Calculated properties

AgAu in #166 by r²SCAN -> basal-plane resistivity due to electron-phonon scattering at 300 K 2.645 μΩ-cm, phonon resistivity ρph parallel to c at T = 300 K 2.792 μΩ-cm, total EPC strength λ 0.189, average distance an electron travels between collisions at 300 K 33.93 nm
strontium hexafluorozirconate in #225 by PET-MAD-S 1.6 (machine-learned potential) (remark: without LO-TO splitting) -> highest phonon wavenumber at q = 0 (without LO–TO splitting) 614 1/cm
Mo5Ta2Nb in #139 by PET-OMAD-S (machine-learned potential) (remark: without LO-TO splitting) -> highest phonon wavenumber at q = 0 (without LO–TO splitting) 254 1/cm
NbCuCo4 in F-43m by PBEsol+DMFT -> highest long-lived on-site d-electron moment in the paramagnetic (PM) phase 0.450 μB, maximum instantaneous local moment of a d shell 1.759 μB, ratio of the quasiparticle effective mass to the band mass 1.743
PdZr2N in #160, with the lattice vectors of Ti2PdN by HSE -> density of electronic states g(E) within roughly 0.2 eV on either side of the Fermi level 0.289 states/eV per atom, average Fermi velocity 5.450 10⁵ m/s
BiMoN3 in Cmcm by M06-SX -> computed min. direct gap 2.162 eV
Ca2Ag3Sn in R-3m by GGA-PBEsol -> lowest Γ-point phonon frequency excluding acoustic modes (imaginary reported as negative) 63.87 1/cm, basal-plane resistivity due to electron-phonon scattering at 300 K 23.27 μΩ-cm, phonon resistivity ρph parallel to c at T = 300 K 14.15 μΩ-cm, total EPC strength λ 0.336, average distance an electron travels between collisions at 300 K 8.996 nm
Hg4BeSSe4 in #160 by GGA-PBEsol -> E_f -0.3 eV/atom
InIrFeHf in #216, (110)-plane biaxial strain: +2.4% by vdW-DF -> cell volume per atom 17 Å³ per atom
AlKSeS in #5 by GGA-PBEsol -> mean clamped-ion dielectric constant 3.434, isotropically averaged refractive index n(λ → ∞) 1.853
TiRuHfSi2 in #119 by MACE-MPA-0 (machine-learned potential) -> Hill shear modulus 56.41 GPa, Young's modulus (Voigt–Reuss–Hill average) 152.3 GPa, single-crystal elastic constant C11 191.1 GPa, single-crystal elastic constant C12 155.8 GPa, single-crystal elastic constant C13 134.8 GPa, single-crystal elastic constant C33 313.5 GPa
Mg2PbSnSeTe3 in #6 by GGA-PBEsol -> E_f -0.6 eV/atom
tungsten tetrabromide oxide in #1 by HSE -> computed bandgap 1.8 eV
ScAl2Si2 in P-3m1 by r²SCAN-L -> E_f -0.3 eV/atom
CdHgZn2S4 in R3m by r²SCAN -> E_f -0.7 eV/atom
AlRh2Ta in #123 by SCAN+rVV10 -> density of electronic states g(E) within roughly 0.4 eV on either side of the Fermi level 0.458 states/eV per atom